{"formula": "Y5TiZn6", "sg": "Immm", "xc": "DFT-r2SCAN", "elastic Debye temperature [K]": 309.7}
{"formula": "C4H5N3O2", "sg": "P1", "case": "+1.5% uniaxial strain along [100]", "xc": "HSE06+D3", "remark": "doubtful", "electron effective mass [m_e]": 2.61}